Task: estimate the DD-PBE0 on HSE06 geometries result for C on O's site next to Sr on Hf's site in HfZrO4 in Pc (polar orthorhombic phase, Hf and Zr in alternate (001) planes, charge -1, spin 1/2, on the O site with 2 Hf and 1 Zr at a mean 2.11 Å, about C1 symmetry, nucleus: Hf with 7 O at 1.99 to 2.60 Å and 1 C at 2.17 Å, 2.17 Å from the atom with the most spin).
Answer: N↑ − N↓ in the atom's Voronoi cell 0.018 electrons

Task: estimate the HSE06-D3(BJ)//r²SCAN+rVV10 result for the reaction O-Ta(OEt)4* + H2O → O-Ta(OH)(OEt)3* + EtOH (co-reactant's ligand exchange; following O-H* + Ta(OEt)5 → O-Ta(OEt)4* + EtOH; the grafted Ta is bonded to one O and one OH of the surface) on OH-terminated α-cristobalite SiO2(101) with 4.9 OH nm⁻² as single silanols (1.63 nm² supercell).
Answer: position of the reacted slab's lowest empty electronic state relative to E_vac after release of any product gas -1.19 eV